InPd₅Sn (space group #123); r2SCAN; total DOS at the Fermi energy calculated with SOC: 0.26 per eV per atom
Bi₂Eu₄O (space group #139); r²SCAN+rVV10; net magnetization: 4.00 μB/atom
HfZr2Ga9 (space group P4/mmm); r2SCAN; plasma energy: 7.26 eV; RMS Fermi velocity: 9.78 ×10⁵ m/s; product of resistivity and mean free path: 9.74 ×10⁻¹⁶ Ω m²; smallest principal plasma frequency: 7.25 eV; maximum Drude plasma frequency: 7.30 eV; ρλ product along the best axis: 9.70 ×10⁻¹⁶ Ω m²
κ-Mo₄NiZr₉; r2SCAN; unscreened free-carrier plasma energy ħω_p: 1.96 eV; smallest eigenvalue of the unscreened plasma frequency tensor: 1.88 eV; ħω of the lowest plasmon: 10.04 eV; negative of the ratio of the real to the imaginary part of the permittivity at 633 nm: 0.12; solar absorptance at zero transmittance: 37 %; visible light transmittance of a 10 nm film: 17 %